Calculated properties

Within DFT (PBEsol), vanadium diffusing interstitially in α-quartz SiO2 (P3_221, trigonal) (path: the lowest for long-range travel along one line, charge +2) (remark: the supercell may bias an open shell's anisotropy; not checked against measurements) is found to have a lowest principal component of the activation elastic dipole tensor, transition state minus the orientation average of the ground state (positive if the crystal expands) of -2.5 eV, an intermediate principal value of the saddle-point elastic dipole tensor relative to the orientation-averaged ground state (positive = expansive) of 1.4 eV and a largest principal value of the saddle-point elastic dipole tensor relative to the orientationally averaged ground-state dipole tensor (positive for lattice expansion) of 2.7 eV.
Diffusion of O-site S via O vacancies in bixbyite In2O3 (Ia-3, cubic) (path: the lowest for long-range travel, charge +2) was studied in r2SCAN meta-GGA (remark: a rival form or path lies close; not checked against measurements), where its lowest principal component of the activation elastic dipole tensor, transition state minus the orientation average of the ground state (positive if the crystal expands) equals 2.6 eV, its intermediate principal value of the saddle-point elastic dipole tensor relative to the orientation-averaged ground state (positive = expansive) equals 7.4 eV and its largest principal value of the saddle-point elastic dipole tensor relative to the orientationally averaged ground-state dipole tensor (positive for lattice expansion) equals 16.6 eV.
Ag migration by the vacancy mechanism in Al (Fm-3m) (path: the lowest for long-range travel, on Al's site, paired with a vacancy of Al) was studied in r2SCAN meta-GGA (remark: the same calculation in PBEsol missed its lab check), where its lowest principal component of the activation elastic dipole tensor, transition state minus the orientation average of the ground state (positive if the crystal expands) equals 0.4 eV, its intermediate principal value of the saddle-point elastic dipole tensor relative to the orientation-averaged ground state (positive = expansive) equals 0.6 eV and its largest principal value of the saddle-point elastic dipole tensor relative to the orientationally averaged ground-state dipole tensor (positive for lattice expansion) equals 5.5 eV.
Within DFT (PBEsol), Sn migration by the interstitial mechanism in 4H-SiC (P63mc) (path: the lowest for long-range travel within one plane, charge +2) (remark: a rival form or path lies close; not checked against measurements) is found to have a lowest principal component of the activation elastic dipole tensor, transition state minus the orientation average of the ground state (positive if the crystal expands) of -5.8 eV, an intermediate principal value of the saddle-point elastic dipole tensor relative to the orientation-averaged ground state (positive = expansive) of -2.4 eV and a largest principal value of the saddle-point elastic dipole tensor relative to the orientationally averaged ground-state dipole tensor (positive for lattice expansion) of 18.2 eV.
Within RPBE, Pt migration by the vacancy mechanism in fcc Ir (Fm-3m) (path: the lowest for long-range travel, on Ir's site, paired with a vacancy of Ir) (remark: the same calculation in PBEsol missed its lab check) is found to have a lowest principal component of the activation elastic dipole tensor, transition state minus the orientation average of the ground state (positive if the crystal expands) of -1.3 eV, an intermediate principal value of the saddle-point elastic dipole tensor relative to the orientation-averaged ground state (positive = expansive) of 5.5 eV and a largest principal value of the saddle-point elastic dipole tensor relative to the orientationally averaged ground-state dipole tensor (positive for lattice expansion) of 18.9 eV.
Within DFT (PBEsol), diffusion of Ni-site Nb via Ni vacancies in MnP-type NiSi (path: the lowest for long-range travel along one line) (remark: a rival form or path lies close; not checked against measurements) is found to have a lowest principal component of the activation elastic dipole tensor, transition state minus the orientation average of the ground state (positive if the crystal expands) of -3.9 eV, an intermediate principal value of the saddle-point elastic dipole tensor relative to the orientation-averaged ground state (positive = expansive) of 0.0 eV and a largest principal value of the saddle-point elastic dipole tensor relative to the orientationally averaged ground-state dipole tensor (positive for lattice expansion) of 17.1 eV.
Diffusion of Ga-site Sc via Ga vacancies in wurtzite GaN (P6_3mc, hexagonal) (path: the lowest for long-range travel within one plane, charge -3) was studied in DFT (PBEsol) (remark: a rival form or path lies close; not checked against measurements), where its lowest principal component of the activation elastic dipole tensor, transition state minus the orientation average of the ground state (positive if the crystal expands) equals -12.0 eV, its intermediate principal value of the saddle-point elastic dipole tensor relative to the orientation-averaged ground state (positive = expansive) equals 0.0 eV and its largest principal value of the saddle-point elastic dipole tensor relative to the orientationally averaged ground-state dipole tensor (positive for lattice expansion) equals 4.5 eV.
C migration by the interstitial mechanism in beta-Si3N4 (P63/m) (path: the lowest for long-range travel along one line, charge -2) was studied in DFT (PBEsol) (remark: not checked against measurements), where its lowest principal component of the activation elastic dipole tensor, transition state minus the orientation average of the ground state (positive if the crystal expands) equals -16.0 eV, its intermediate principal value of the saddle-point elastic dipole tensor relative to the orientation-averaged ground state (positive = expansive) equals -2.0 eV and its largest principal value of the saddle-point elastic dipole tensor relative to the orientationally averaged ground-state dipole tensor (positive for lattice expansion) equals 10.6 eV.
P migration by the vacancy mechanism in wurtzite AlN (P63mc) (path: the lowest for long-range travel within one plane, on N's site, paired with a vacancy of N, charge +1) was studied in HSE06 hybrid DFT (remark: a rival form or path lies close; not checked against measurements), where its lowest principal component of the activation elastic dipole tensor, transition state minus the orientation average of the ground state (positive if the crystal expands) equals -1.9 eV, its intermediate principal value of the saddle-point elastic dipole tensor relative to the orientation-averaged ground state (positive = expansive) equals 1.0 eV and its largest principal value of the saddle-point elastic dipole tensor relative to the orientationally averaged ground-state dipole tensor (positive for lattice expansion) equals 18.2 eV.
Within HSE06 hybrid DFT, diffusion of Zn-site Ca via Zn vacancies in wurtzite ZnO (P6_3mc, hexagonal) (path: the lowest for long-range travel within one plane, charge -2) (remark: a rival form or path lies close; not checked against measurements) is found to have a lowest principal component of the activation elastic dipole tensor, transition state minus the orientation average of the ground state (positive if the crystal expands) of -2.7 eV, an intermediate principal value of the saddle-point elastic dipole tensor relative to the orientation-averaged ground state (positive = expansive) of -0.7 eV and a largest principal value of the saddle-point elastic dipole tensor relative to the orientationally averaged ground-state dipole tensor (positive for lattice expansion) of 9.0 eV.
Na diffusing interstitially in monoclinic Ga1 In1 O4 Zn1 (P2/m, monoclinic) (with its cations ordered, path: the lowest for long-range travel along one line, charge +1) was studied in r2SCAN meta-GGA (remark: a rival form or path lies close; not checked against measurements), where its lowest principal component of the activation elastic dipole tensor, transition state minus the orientation average of the ground state (positive if the crystal expands) equals -1.1 eV, its intermediate principal value of the saddle-point elastic dipole tensor relative to the orientation-averaged ground state (positive = expansive) equals 5.8 eV and its largest principal value of the saddle-point elastic dipole tensor relative to the orientationally averaged ground-state dipole tensor (positive for lattice expansion) equals 11.2 eV.
Within r2SCAN meta-GGA, F migration by the vacancy mechanism in θ-Al2O3 (C2/m) (path: the lowest for long-range travel along one line, on O's site, paired with a vacancy of O, charge +1) (remark: a doubtful electronic state; not checked against measurements) is found to have a lowest principal component of the activation elastic dipole tensor, transition state minus the orientation average of the ground state (positive if the crystal expands) of -1.6 eV, an intermediate principal value of the saddle-point elastic dipole tensor relative to the orientation-averaged ground state (positive = expansive) of 4.7 eV and a largest principal value of the saddle-point elastic dipole tensor relative to the orientationally averaged ground-state dipole tensor (positive for lattice expansion) of 9.5 eV.